First-principles data

calcium manganese nitride Ca₃MnN₄ [No. 31], Ca-site Sc (Sc_Ca) (site 1 of 2), substituted fraction x = 1/12 | DFT (r2SCAN) | density of states within about 0.4 eV of the Fermi level 0.262 states/eV per atom | spin polarisation near the Fermi level 99.97 % | net spin moment of the cell 5 μB | largest spin moment on one atom 1.442 μB